InGaZnO4 (amorphous, low density, 5.53 g/cm³), O atom (bonded to 2 Ga and 1 Zn; 3.79 Å from the defect) at an O vacancy (charge +2; the missing O was bonded to 1 In, 1 Ga and 1 Zn; nearest metals Zn at 2.4 Å, In at 2.5 Å, Ga at 2.7 Å, Zn at 3.0 Å and In at 3.2 Å); HSE06 on r2SCAN geometries (remark: such values missed their lab check; a learned potential made the glass); ¹⁷O quadrupolar coupling constant C_Q 5.63 MHz
H-passivated Ge(111) (one H per top Ge atom) in which 2.4 H/nm² have been swapped for I, simulation cell with a 1.25 nm² cross-section parallel to the surface; r2SCAN+rVV10 (remark: from a provisional projection); mean ICOHP in the starting surface of the germanium–germanium back bonds that remain intact, surface Ge subsequently bonded to 1 added I -5.29 eV; mean ICOHP of remaining germanium–germanium back bonds after the modification at surface Ge attached to 1 added I -5.25 eV
the reaction SiI2OC(CH3)(CHC(CH3)(O))* → acac* + SiI2* on Co/Si-terminated CoSi(100), acac: acetylacetonate; r2SCAN+rVV10//rev-vdW-DF2 (remark: not checked against measurements; an adsorbate has partly split; the slab's lower magnetic state isn't used); ΔE_rxn (species adsorbed separately) -0.25 eV
Zn_Sn in a puckered SnS single layer without substrate; rev-vdW-DF2 (remark: a lower bound, as the guest's own compounds aren't counted; not checked against measurements); uncharged-defect formation energy (Sn-rich, μ_Zn from bulk hcp Zn) 0.04 eV; uncharged-defect formation energy (S-rich, μ_Zn from bulk hcp Zn) -0.79 eV